## SnSi3O8 (P2/m), P2/m order
SevenNet-0+D3(BJ) (machine-learned potential) results
volume: 9 Å³ per atom

## In₃GaN₄ (Pm), +3.6% [010]/[100] shear strain
r2SCAN meta-GGA results
mean distance to the closest neighbouring atom: 2.053 Å
minimum first-shell coordination distance d_min of Ga: 1.951 Å
maximum distance from Ga to its first-shell neighbors: 2.047 Å

## theta-Al2O3 (C2/m)
WC results
electron effective mass m*: 0.36 m₀

## Ba₂ZrTiO₆ (P4mm), lattice parameters set to Pb₂ZrTiO₆ values
DFT-LDA results
computed Eg^dir: 2.193 eV

## SnSi4C2Ge3 (Cm)
optB88-vdW results
electronic DOS in a window of about ±0.2 eV centered on the Fermi energy: 0.053 states/eV per atom

## CdZnS₂ (R3m)
DFT (PBE) results
volume: 23 Å³ per atom

## γ′-tetranickel nitride, biaxial ε∥ = +1%, (110) plane
DFT (PBE) results
electronic DOS in a window of about ±0.2 eV centered on the Fermi energy: 1.595 states/eV per atom
degree of spin polarisation around EF: -62.18 %
largest on-site spin moment: 0.716 Bohr magnetons
E(ε) − E(0): 1.460 meV/atom
average in-plane stress (tensile positive): 2.335 GPa

## hexagonal-diamond germanium
LAK results
remark: doubtful: the gap is so narrow that the bands may be crossed or inverted
computed Eg^dir: 0.109 eV

## TiTaNbC₃ (I4mm), biaxial ε∥ = -1.6%, (001) plane
DFT-LDA results
volume: 10 Å³ per atom

## InGa2AlO6 (R3)
SevenNet-0 (machine-learned potential) results
compression modulus: 182 GPa

## barium aluminum tantalate (Ba₂AlTaO₆) (P4/mmm)
MACE-MPA-0 (machine-learned potential) results
C44: 115.6 GPa

## alpha-cesium chloride, biaxial ε∥ = +0.5%, (001) plane
DFT (PBE) results
E(ε) − E(0): 0.089 meV/atom
average in-plane stress (tensile positive): 0.179 GPa

## NaHgAs₃O₆ (R3)
DFT-LDA results
computed Eg^dir: 1.723 eV

## alpha-beryllium chloride, biaxial ε∥ = +1%, (100) plane
DFT-LDA results
orientationally averaged effective hole mass (harmonic average): 2.977 m₀

## CrMoC₂ (R-3m), biaxial ε∥ = +1%, (0001) plane
DFT (PBE) results
out-of-plane strain normal to (0001): -0.961 %

## HfTi₃Si₂Ge₂ (Pm), under an applied pressure of 6 GPa
DFT (PBEsol) results
cell parameter a: 5.037 Å
lattice constant b: 3.654 Å
cell length c: 6.549 Å
D_calc: 7.212 g cm⁻³
mean distance to the closest neighbouring atom: 2.503 Å
minimum first-shell coordination distance d_min of Si: 2.445 Å

## CsCdF₂I (Pmmm), biaxial ε∥ = +0.5%, (001) plane
PBE0@PBE results
computed electronic band gap: 3.9 eV

## NaCd₃ (Pm-3m)
PET-MAD-S 1.6 (machine-learned potential) results
polycrystalline shear modulus in the Voigt-Reuss-Hill approximation: 12.37 GPa
Hill Young's modulus EH: 33.05 GPa
C11: 46.91 GPa
C12: 26.91 GPa
C44: 14.26 GPa
Poisson's ratio (Voigt–Reuss–Hill average): 0.336

## In₇P₃Sb₄ (Imm2), ε_[100] = +0.5%, uniaxial
MACE-MPA-0 (machine-learned potential) results
volume: 32 Å³ per atom

## Tl₆NbAsSe₈ (P-43m), biaxial ε∥ = -1%, (001) plane
DFT (PBE) results
D_calc: 6.588 g cm⁻³
mean distance to the closest neighbouring atom: 2.722 Å
minimum first-shell coordination distance d_min of Se: 2.373 Å
maximum distance from Se to its first-shell neighbors: 2.419 Å
out-of-plane strain normal to (001): 0.590 %

## Ga₂Al₃NP₄ (Cm), biaxial ε∥ = -0.5%, (100) plane
PET-OMAD-S (machine-learned potential) results
volume: 18 Å³ per atom

## TaNb5N6 (Imm2)
r2SCAN meta-GGA results
cell parameter a: 2.951 Å
lattice constant b: 17.27 Å
cell length c: 5.111 Å
D_calc: 9.301 g cm⁻³
mean distance to the closest neighbouring atom: 2.224 Å
minimum first-shell coordination distance d_min of Ta: 2.216 Å

## ZnAl (R-3m), biaxial ε∥ = +2%, (0001) plane
DFT (PBE) results
remark: doubtful
E(ε) − E(0): 3.181 meV/atom

## Tl2SbBi (P4/mmm)
PET-OMat-S (machine-learned potential) results
remark: doubtful: it includes the strain energy of another functional's geometry
formation energy per atom: 0.0 eV/atom

## SnMoSe₄, 2D slab, uniaxial strain of +1.6% in the sheet plane, transverse to the shortest primitive vector
DFT (PBE) results
electronic DOS in a window of about ±0.2 eV centered on the Fermi energy: 0.337 states/eV per atom
in-plane uniaxial stress (+ tensile, − compressive): 0.798 N/m

## AuCuNiSn (Pmn2₁), ε_[001] = -0.5%, uniaxial
PET-OMat-S (machine-learned potential) results
volume: 15 Å³ per atom

## Ga₂SeS, 2D slab, under an in-plane biaxial strain of +1.5%
HSE06@PBE results
remark: doubtful
ionisation energy: 6.4 eV

## Hf6CoBi2 (P-62m), -1.5% biaxial strain in the (0001) plane
PET-OMAD-S (machine-learned potential) results
volume: 21 Å³ per atom

## MgGeSb2 (R3m)
DFT-LDA results
electronic DOS in a window of about ±0.2 eV centered on the Fermi energy: 0.364 states/eV per atom
average vF: 3.944 10⁵ m/s

## RbScH₄ (I-4m2)
PET-OMAD-S (machine-learned potential) results
volume: 16 Å³ per atom

## boron phosphide (BP) (P-6m2)
rSCAN results
electronic DOS in a window of about ±0.2 eV centered on the Fermi energy: 0.280 states/eV per atom
average vF: 16.07 10⁵ m/s

## AgCoAsO₄ (P2₁/c)
r2SCAN meta-GGA results
net spin moment: 0.0 μB/atom